When Cd-site Ni in sphalerite-type cadmium telluride (overall spin moment 2 μB when the defect charge is 0, 1 μB when it is -1) is calculated with HSE, the mass-weighted structural difference ΔQ = (Σ m_i ΔR_i²)^½ between charge states 0 and -1 is 3.55 amu^½ Å and the largest atomic displacement between the 0 and -1 charge states is 0.11 Å. We ran DD-RSH-CAM on Si on F's site in rhombohedral YOF (space group R-3m) (remark: a charge may not be stable; the carriers may be the host's own; the host's gap may be too wide) and found that its (4-/3-) thermodynamic transition level below the conduction band edge is 0.66 eV and its (5-/4-) thermodynamic transition level below the conduction band edge is 0.47 eV. When the (210) facet of cubic nickel monoaluminide (space group Pm-3m, no. 221) (relaxed 1×1 slab, thickness 15.4 Å, interlayer spacing at the cut 0.64 Å, one side Ni-terminated and the other Al-terminated) is calculated with r²SCAN (remark: r2SCAN probably overstates the clean faces' magnetism), the WF (on the side cut with Ni outermost) is 4.58 eV and the WF (on the side cut with Al outermost) is 4.38 eV. We ran HSE on the complex formed by a Ga monovacancy and Ga-site In in monoclinic gallium oxide (charge -1, spin 1, on the Ga site with 4 O at a mean 1.84 Å and the Ga site with 6 O at a mean 2.00 Å, about Cs symmetry, nucleus: Ga with 6 O at 1.92 to 2.10 Å, 8.52 Å from the atom with the most spin, mean of 2 alike) (remark: the isotropic part lacks core polarization) and found that its isotropic hyperfine parameter a(⁶⁹Ga) is -43.9 MHz and its ⁶⁹Ga anisotropic hyperfine parameter b (A∥ = a + 2b) is -0.21 MHz. When the band of the C-O stretch of CO bonded to Ru (the higher in wavenumber of 2 such; one mode per cell) at the reacting site after the step Ru(chd)(CO)3 → Ru(chd)(CO)2* + CO (chd = 1,3-cyclohexadiene) on SiO2(101) (α-cristobalite, 4.9 single silanols/nm²) (supercell cross-section 1.6 nm²) is calculated with r²SCAN+rVV10 (remark: not checked against measurements; the product may have lower forms), the absolute IR intensity A per cell (E-field perpendicular to the surface) is 90 km/mol. We ran r²SCAN+rVV10 on a single Ni adatom on the Mo(211) surface (remark: this method missed its lab check on barriers; the slab's magnetism may be an artefact) and found that its adatom migration barrier for hopping in the most favorable direction is 0.480 eV and its adatom migration barrier for hopping in the second most favorable direction is 1.449 eV. We ran optB86b-vdW on the AbA-BaB-AcA configuration of a MoSe2-MoSe2-WSe2 heterostack (bottom → top) (atomic planes listed from the bottom, A/B/C for anions, layers strained to share one in-plane unit cell) (remark: not checked against measurements; sensitive to the choice of valence shells) and found that its interlayer adhesion energy per interface is 25.07 meV/Å². We ran HSE on N on Si's site with added H near the interface of SiO2 on Si0.75Ge0.25(001) strained to Si (in the Si0.75Ge0.25, 2.4 Å away from interface 1) (remark: one site in one model) and found that its net spin moment of the cell at charge +1 is 1 μ_B and its largest Hirshfeld atomic magnetic moment, on Si, in charge state +1 is 0.44 μ_B. When antipolar orthorhombic (Pbca) Hf0.5Zr0.5O2 with Mg on 6.25% of the cation sites and W on 6.25% of the cation sites (stress-free, one quasi-random Hf14Zr14Mg2W2O64 cell) is calculated with r²SCAN+rVV10, the CN_eff(W) is 6.6, the mean interatomic distance from W to its bonded neighbors is 1.980 Å, the CN_eff(O) is 3.3 and the mean interatomic distance from O to its bonded neighbors is 2.119 Å. We ran r²SCAN on an O atom (bonded to 3 Ga; 2.69 Å from the defect) at an O vacancy with one H 3.0 Å away (charge -1; as H on metal; the missing O was bonded to 3 Ga; the metals nearest to the vacant site are Ga at 1.4 Å, Ga at 1.7 Å, Ga at 2.2 Å, Ga at 3.5 Å and Ga at 3.5 Å) in amorphous In-Ga-O with In:Ga = 1:5 (remark: not checked against measurements; a learned potential made the glass; metals trap two of the electrons, and in HSE06 such forms are almost never as stable as charge +1; includes a lasting rearrangement of the glass; without the cell's charged background, about 0.2 eV higher per unit of positive charge; with the core hole its sign may differ) and found that its initial-state ΔBE(O 1s) vs. the O mean in the defect-free film is -0.02 eV and its ΔE_B(O 1s, initial state) with respect to the same site in the defect-free cell is -0.10 eV. When the product complex of the gas-phase protolysis Sc(Me-amd)Cp2 + HI → Sc(Me-amd)CpI + CpH (singlet; Me-amd: N,N'-dimethylacetamidinate) is calculated with ωB97X-D3(BJ), the H–C separation for the bond created by the reaction is 1.11 Å and the H–C Mayer BO (bond made in the reaction) is 0.90. When the etch step (*Ge)SiCl3 + HF(g) + H2O(g) → *GeH + H2O(g) + SiCl3F(g) (HF breaking the last Si-Ge back bond, with H2O as the proton's relay) on Ge(111) with a single hydrogen atom chemisorbed on each first-layer germanium atom (supercell cross-section 1.25 nm²) is calculated with transition-state theory on rev-vdW-DF2//r²SCAN+rVV10 (remark: r2SCAN+rVV10 missed its lab check on barriers), the log10 of the rate constant in s⁻¹ for reaction from the adsorbed state at 25 °C is -14.5, the log10 of the rate constant in s⁻¹ for reaction from the adsorbed state at 250 °C is -4.0 and the log10 of the rate constant in s⁻¹ for reaction from the adsorbed state at 600 °C is 1.5.